Computed values

[r2SCAN] Cl3GeNa (#161): mean electronic relative permittivity = 2.712, long-wavelength refractive index (mean over directions) = 1.647, birefringence (extraordinary less ordinary index) = -0.030
[r2SCAN] K3RbCl4F4 (Amm2): mean electronic relative permittivity = 2.504, long-wavelength refractive index (mean over directions) = 1.582
[AM05] Ba2IO6Tl (#148): mean electronic relative permittivity = 4.692, long-wavelength refractive index (mean over directions) = 2.166, birefringence (extraordinary less ordinary index) = -0.073
[PBEsol] BaSe2Sr5Te4 (#12): mean electronic relative permittivity = 6.029, long-wavelength refractive index (mean over directions) = 2.455
[PBEsol] Rb3ICl2F6 (C2/m): mean electronic relative permittivity = 2.170, long-wavelength refractive index (mean over directions) = 1.473
[PBEsol] K2Na2O4Si (#12) (remark: doubtful): mean electronic relative permittivity = 4.135, long-wavelength refractive index (mean over directions) = 2.034
[PBEsol] CdKRbS2 (#119) (remark: doubtful): mean electronic relative permittivity = 5.028, long-wavelength refractive index (mean over directions) = 2.242
[PBEsol] Cs6OSe2 (#164), on the lattice of Cs6OPo2: mean electronic relative permittivity = 4.280, long-wavelength refractive index (mean over directions) = 2.069